compound  space group  system  method  remark  result
CaInAs(100) surface  #129  12.5 Å film  HSE12  doubtful  work function 3.88 eV
Mg3ScNi4(110) surface  #123  6.5 Å film  GAM  -  work function 3.87 eV
orthorhombic CoSe2  Pnnm  (010) surface, 14.3 Å film  BEEF-vdW  -  work function 5.41 eV
L12 TaRh3  -  Zr dopant on a Ta site, 1 in 8  vdW-DF3-opt2  -  density of states within about 0.4 eV of the Fermi level 0.655 states/eV per atom
Rb2ZrBr3Cl3  Fmm2  -  B3PW91  -  calculated band gap 4.42 eV
Ti3Pt5  P4/mmm  (110) surface, 11.7 Å film  r2SCAN meta-GGA  -  surface energy 1.61 J/m²
Mo3ReSe8  #44  -  DFT-LDA  -  density of states within about 0.4 eV of the Fermi level 0.244 states/eV per atom
ordered In0.6Ga0.4As0.8Sb0.2(11-20) surface  #160  4.2 Å film  r2SCAN+rVV10  -  surface energy 0.51 J/m²
Y6C2N  #12  -  r2SCAN meta-GGA  -  density of states within about 0.2 eV of the Fermi level 0.695 states/eV per atom
Nb2Sn3S7Se3  #8  two-dimensional structure, 1 layer  r2SCAN meta-GGA  doubtful: it includes the strain energy of another functional's geometry  formation energy -0.68 eV per atom
Ti10CuSb5  #5  Zr dopant on a Ti site (6-fold site), 1 in 20  r2SCAN meta-GGA  -  density of states within about 0.4 eV of the Fermi level 0.852 states/eV per atom
Sr2LuBiO6  #148  W dopant on a Bi site, 1 in 4  r2SCAN meta-GGA  -  calculated gap between filled and empty levels 0.000 eV